## diffusion of Mg along the (10-12)[1-210] symmetric tilt GB in hcp Ru
RPBE results
remark: the same calculation in r2SCAN missed its lab check
segregation energy from its most stable site in bulk Ru (negative if bound): -0.58 eV